DFT results

Task: estimate the DFT-r2SCAN result for the (011) surface of CaV2O6·4H2O in P-1 (ending in H over H (out of OH), OH2 (out of O2H2), O (out of O2H2), H, O (out of OH), OH and Ca, from the bulk band edges).
Answer: conduction band minimum below the vacuum level 2.74 eV